Simulation summary

| Crystal | Symmetry | System | Theory | Result |
|---|---|---|---|---|
| tetragonal Cd2Rb4CS2 | P4/mmm | - | DFT-r2SCAN | E_f -0.03 eV per atom |
| tetragonal ordered Ta1.5Nb0.5S5 | P4mm | at 4 GPa | DFT-PBE | unit-cell parameter a 6.503 Å; unit-cell parameter c 10.49 Å; ρ_calc 3.580 g/cc; mean nearest-neighbor separation 2.286 Å; shortest center-to-vertex distance in the S coordination polyhedron 2.221 Å; longest S–neighbour distance in the first coordination sphere 2.337 Å |